{"compound": "ThCo2Si2", "space_group": "I4/mmm", "system": "double counting: fixed, kelvin: 600", "method": "PBEsol+DMFT at 600 K with a fixed double counting, paramagnetic", "E_g (DMFT, paramagnetic) [eV]": 0.0, "DMFT mass renormalization": 1.7, "Sommerfeld parameter γ per f.u. in dynamical mean-field theory (DMFT) [mJ/(mol K²)]": 32.5, "largest screened local moment along one axis from paramagnetic DMFT [μB]": 0.4, "largest DMFT instantaneous on-site magnetic moment (z component) [μB]": 1.42}
{"compound": "Nb2Fe3Si", "space_group": "P63/mmc", "system": "double counting: fixed, kelvin: 300", "method": "PBEsol+DMFT at 300 K with a fixed double counting, paramagnetic", "E_g (DMFT, paramagnetic) [eV]": 0.0, "DMFT mass renormalization": 2.9, "Sommerfeld parameter γ per f.u. in dynamical mean-field theory (DMFT) [mJ/(mol K²)]": 82.2, "largest screened local moment along one axis from paramagnetic DMFT [μB]": 0.8, "largest DMFT instantaneous on-site magnetic moment (z component) [μB]": 1.98}